When diffusion of the interstitial H along the coincidence interface of Al3Sc(111) with N-terminated wurtzite AlN(000-1) (matched at 4:13 surface cells, rotated by 13.9°, AlN strained by 3.2% and 3.2%) is calculated with RPBE (remark: the same calculation in r2SCAN missed its lab check; an idealized interface), the migration barrier Em, [10-1] direction is 0.63 eV, the migration barrier Em, [-12-1] direction is 0.63 eV, the lowest-direction migration energy relative to bulk is 0.48 eV and the migration barrier in the easiest direction minus the bulk's, plus the segregation energy is -0.44 eV.
We ran r2SCAN+rVV10 on the band of the scissor of SiH2 bonded to two Si (one mode per cell) at the reacting site after the step Si2H6(g) → Si2H5* + H* (at two neighbouring top atoms (bare Si and bare Si)) on otherwise H-saturated Si(111) surface (lateral cell size 1.2 nm²) (remark: the product may have lower forms) and found that its ν̃_harm is 911 cm^-1 and its harmonic vibrational frequency upon H-to-D isotopic substitution is 662 cm^-1.